Simulation summary

Within DFT (r2SCAN), Al2Ga2N3As (P3m1) is found to have a DOS near E$_F$ (about ±0.2 eV) of 0.097 states/eV per atom.

Zr$_4$RhGe (#97) was studied in DFT (r2SCAN), where its basal-plane ρ$_e$-ph at 300 K equals 264.1 μΩ·cm, its e-ph resistivity at 300 K (I ∥ c) equals 45.41 μΩ·cm, its λ$_e$-ph equals 0.681 and its 300 K electron mean free path equals 2.197 nm.